Computed values

bixbyite In₂O₃ (Ia3̄), Sr_In, In(S₆) site, q = -1, without phonon-carrier scattering, n_def = 1e20 cm⁻³ by HSE06 (partly with r2SCAN force constants) + T-matrix and Boltzmann transport (remark: the same calculation in r2SCAN missed its lab check on dopants that give free carriers; the defect's scattering is probably a little low) → lattice thermal conductivity at 200 K 19.4 W/(m K), lattice thermal conductivity at 400 K 8.72 W/(m K), lattice thermal conductivity at 600 K 5.94 W/(m K)